DFT results

1. LiHfIrGe [F-43m]: MACE-MPA-0 (machine-learned potential) compression modulus 204 GPa